Simulation summary

MACE-MPA-0+D3(BJ) (machine-learned potential) gives ZrSnS4 (P2_1/m, No. 11) a lowest optical-branch frequency at the BZ center (negative for an imaginary mode) of 45.83 cm-1.
DFT (PBEsol) predicts that ordered TiIn0.5Al0.5 (P4/mmm, No. 123) has a lowest optical-branch frequency at the BZ center (negative for an imaginary mode) of 115.7 cm-1.
DFT (PBEsol) gives ordered Ag3In0.5Al0.5 (R-3, No. 148) a lowest optical-branch frequency at the BZ center (negative for an imaginary mode) of 35.37 cm-1.
PET-MAD-S 1.6 (machine-learned potential) predicts that Cu2P (P4/nmm) has a lowest optical-branch frequency at the BZ center (negative for an imaginary mode) of 47.42 cm-1.
DFT (PBEsol) gives Ti2VSn (P4/mmm) a lowest optical-branch frequency at the BZ center (negative for an imaginary mode) of 161.6 cm-1.
DFT (PBEsol) gives Ca2Au2Zn (P4/mbm, No. 127) a lowest optical-branch frequency at the BZ center (negative for an imaginary mode) of 20.91 cm-1.
DFT (r2SCAN) predicts that Co4Pd (R-3m, No. 166) has a lowest optical-branch frequency at the BZ center (negative for an imaginary mode) of 73.96 cm-1.
MACE-MPA-0 (machine-learned potential) gives Ca2AgIn (Fm-3m) a lowest optical-branch frequency at the BZ center (negative for an imaginary mode) of 41.94 cm-1.